Simulation summary

* α-Al2O3 (space group R-3c), arsenic replacing aluminum (AsAl), total spin moment of 0 μB in the 0 charge state and 1 μB in the -1 charge state: HISS (remark: such values missed their lab check) free-to-bound emission linewidth at 0 K (hole capture in charge state -1) 0.61 eV
* Cr substituting for Al at the Σ3 (111)[1-10] symmetric tilt grain boundary in CsCl-type RhAl, substituting on the most compressed Al site, one solute atom per 0.61 nm²: r²SCAN (remark: not checked against measurements) segregation energy relative to a substitutional site in bulk RhAl (negative = favorable segregation) 0.03 eV
* a single Pd adatom on bare α-quartz SiO2(0001), closed by siloxane bridges: GGA-PBEsol (remark: the same calculation in r2SCAN+rVV10 missed its lab check on barriers) ΔE_hop, easy direction 0.064 eV
* surface reaction Ni(C2H4)Cl_ads → NiCl_ads + C2H4_ads on Ni2Al3(10-11), Al termination: harmonic transition-state theory on rev-vdW-DF2 (remark: this method missed its lab check on barriers; a bond is so stretched that an adsorbate may be little more than its pieces; the barrier may be too low, as DFT didn't follow the whole path) log10 of the forward rate constant in s⁻¹ at 200 °C 5.4, log10 of the forward rate constant in s⁻¹ at 300 °C 6.7, log10 of the forward rate constant in s⁻¹ at 400 °C 7.6
* monoclinic ZrO2 (space group P21/c), Ag on Zr's site, charge +2, spin 1/2, about C1 symmetry, nucleus: O with 3 Zr at 2.17 to 2.24 Å, with the most spin: r²SCAN on HSE06 geometries (remark: a lower, rearranged state exists) electric quadrupole interaction constant eQV_zz/h of O-17 -11.4 MHz, ∫(ρ↑ − ρ↓) dV over the atom's Voronoi cell 0.707 electrons
* reaction Cu(hfac)(vtms)(g) + 1/2 AlH3(N(CH3)3)(g) → Cu(s) + 1/2 AlH2(hfac)(g) + 1/2 Hhfac(g) + vtms(g) + 1/2 N(CH3)3(g), Hhfac: hexafluoroacetylacetone (enol), hfac: hexafluoroacetylacetonate, vtms: vinyltrimethylsilane, SiC5H12: optB88-vdW//rev-vdW-DF2 (remark: this method missed its lab check, putting depositions too far uphill) electronic contribution to the reaction energy -0.43 eV, Gibbs reaction energy at 200 °C, all gases at 1 bar each -1.29 eV, Gibbs reaction energy at 300 °C, all gases at 1 bar each -1.46 eV, Gibbs reaction energy at 400 °C, all gases at 1 bar each -1.63 eV
* antiferrodistortive SrTiO3, technetium replacing titanium (TcTi), charge +2, spin 1/2, about C1 symmetry, nucleus: Sr with 12 O at 2.65 to 2.87 Å, 3.42 Å from the atom with the most spin: r²SCAN on HSE06 geometries (remark: some of the distortion may be the host's own) ⁸⁷Sr quadrupolar coupling constant C_Q 11.8 MHz, ∫(ρ↑ − ρ↓) dV over the atom's Voronoi cell 0.001 electrons
* Si dangling bond backed by two C and one N near the nitrided SiO2/4H-SiC(11-20) interface, 0.6 Å into the 4H-SiC from interface 1, total charge 0, reaction: Si-H + NH3 → Si-NH2 + H2: HISS + transition-state theory with a kT/h prefactor (remark: one path at one site in one model; the bonds that change differ from those named; not checked against measurements) decadic logarithm of the forward rate constant in 1/s, corrected for zero-point energy, at 125 °C 1.3, decadic logarithm of the forward rate constant in 1/s, corrected for zero-point energy, at 400 °C 6.3, base-10 logarithm of the reverse rate constant (s⁻¹) including zero-point energy at 125 °C -9.3, base-10 logarithm of the reverse rate constant (s⁻¹) including zero-point energy at 400 °C 0.0
* NO on C2H5-precovered Ru(0001) (4.9 C2H5/nm²), 1.02 nm² of surface per periodic cell: rev-vdW-DF2 (remark: this method missed its lab check on clean surfaces; the layer has a lower arrangement that the search missed; the search may have missed a lower arrangement of the layer) surface binding energy of the adsorbate, E_b (negative if bound) -2.95 eV, change in E_ads with respect to the pristine surface (positive = less strongly bound) -0.09 eV
* a-HfO2 on a-In3GaZn2O8, Ga atom (bonded to 4 O at 1.85 to 1.89 Å and 1 F at 2.17 Å; bonded to the added F; 3.6 Å into the amorphous In3GaZn2O8 from the interface) at an O vacancy with added F (charge +1; 2.8 Å into the amorphous In3GaZn2O8 from the interface) in a stack: HSE (remark: one small model of the interface) ground-state IAO charge of Ga 1.08 e
* BAs (F-43m) with O on 6.25% of the As sites (2.3×10²¹ cm⁻³), periodic array of neutral dopants, at the undoped r2SCAN lattice, site symmetry mm2, no spin-orbit coupling: r²SCAN (remark: not checked against measurements; the valence band edge is ill-defined) theoretical mean in-gap impurity-band position ⟨E_IB⟩ − E_VBM (minority spin) 1.12 eV, theoretical lowest energy of the in-gap impurity band in the minority-spin channel with respect to the valence band edge 0.77 eV, theoretical highest energy of the dopant-induced gap band in the minority spin channel with respect to the VBM 1.36 eV, filling fraction of the minority-spin dopant-induced band in the bandgap 0.0 %, O-projected weight of the in-gap impurity band (minority spin) 5 %, weight of the minority-spin in-gap impurity band on the neighbors of O 43 %
* gas-phase reaction Al(C2H5)(NH2)2 + NH3 → Al(NH2)3 + C2H6: ωB97X-D3(BJ) change in entropy from reactants to products at 298 K and 1 bar -5.5 J/(mol K), zero-point energy difference (products minus reactants) 1.2 kJ mol⁻¹
* TaN (space group P-62m), ε-phase structure, in shear on (01-10) along [2-1-10], other stresses relaxed: r²SCAN initial shear modulus 173 GPa
* CH3CH(ads) → CH2CH(ads) + H(ads) on Al-terminated NiAl(100): harmonic transition-state theory on rev-vdW-DF2 (remark: this method missed its lab check on barriers) log10 of the forward rate constant in s⁻¹ at 200 °C 3.9, log10 of the forward rate constant in s⁻¹ at 300 °C 5.5, log10 of the forward rate constant in s⁻¹ at 400 °C 6.6, log10 of the reverse rate constant in s⁻¹ at 300 °C, per site at unit coverages 3.1
* zinc-blende InP (space group F-43m), vacancy–sulfur defect pair (VP–SP), charge +1, spin 1/2, about C1 symmetry, nucleus: In with 4 P at 2.55 to 2.56 Å, 4.23 Å from the atom with the most spin: HSE (remark: this charge is never the stable one; the isotropic part lacks core polarization) isotropic hyperfine coupling constant a_iso for ¹¹⁵In 116 MHz, anisotropic ¹¹⁵In hyperfine interaction constant b (A∥ = a + 2b) 7.09 MHz
* a free-standing (111) film of 6 cation layers cut from monoclinic (P21/c) ZrO2, bare, doped with 1 Ge for Zr per 49 Å² cell, dopants in the outermost cation layer: r²SCAN+rVV10 (remark: not checked against measurements; includes a lasting rearrangement of the host) mean doping-induced bond-vector change in cation layer 1 from the dopant-side face 0.56 Å, mean doping-induced bond-vector change in cation layer 2 from the dopant-side face 0.13 Å, mean doping-induced bond-vector change in cation layer 3 from the dopant-side face 0.05 Å, mean doping-induced bond-vector change in cation layer 4 from the dopant-side face 0.03 Å, mean doping-induced bond-vector change in cation layer 5 from the dopant-side face 0.01 Å, mean doping-induced bond-vector change in cation layer 6 from the dopant-side face 0.01 Å